Calculated properties

- rhombohedral barium strontium copper arsenide Ba2SrCu3As3 (R32), R32-ordered, unlike-pair fraction 42%: GGA-PBEsol energy of formation -0.8 eV per atom
- Hf3PdCoPtAl3 (P-6): r²SCAN volume 17 Å³ per atom
- In3Ga2P4As (I-4m2), at 1.5 GPa: GGA-PBEsol computed band gap 0.7 eV
- orthorhombic hafnium zirconium nitride HfZr2N (Cmc21): PET-OMat-S (machine-learned potential) bulk modulus 126 GPa